We ran PBEsol on F at the Σ11 (113)[1-10] symmetric tilt grain boundary of fcc Ir (areal solute density 1/0.86 nm⁻²) (remark: the same calculation in r2SCAN missed its lab check) and found that its E_seg at the most favorable segregation site, relative to a substitutional site in bulk Ir (negative if bound) is -1.09 eV.